formula  case  method  remark  ΔE_rxn (electronic) [eV]  thermodynamic driving force as ΔG of reaction at 200 °C, each gas at 1 bar [eV]  thermodynamic driving force as ΔG of reaction at 300 °C, each gas at 1 bar [eV]  thermodynamic driving force as ΔG of reaction at 400 °C, each gas at 1 bar [eV]
reaction of RhH(CO)₄(g) with 2 H₂O₂(g) to give Rh(s), 4 CO₂(g) and 5/2 H₂(g)  -  r2SCAN+rVV10//rev-vdW-DF2  this method missed its lab check, putting depositions too far uphill  -7.79  -9.73  -10.06  -10.39
reaction Ru(acac)2(CO)2(g) + 3 N2H4(g) → Ru(s) + 6 HCN(g) + 6 CO(g) + 10 H2(g)  acac: acetylacetonate  RPBE//rev-vdW-DF2  this method missed its lab check, putting depositions too far uphill  13.02  -2.17  -4.71  -7.27
reaction MoI4(g) + SiH4(g) → Mo(s) + SiI4(g) + 2 H2(g)  -  optB88-vdW//rev-vdW-DF2  this method missed its lab check, putting depositions too far uphill  -1.47  -1.84  -1.91  -1.98